First-principles data

At the r²SCAN level, LiSbSi2O6 (C2/c) shows a crystal density of 3.67 g/cm^3, an energy relative to competing phases of 25 meV per atom and a cohesive energy Ec of 5.56 eV atom⁻¹.

At the r²SCAN level, RbC2O2 (C2/m) shows a crystal density of 2.87 g/cm^3 and a cohesive energy Ec of 5.44 eV atom⁻¹.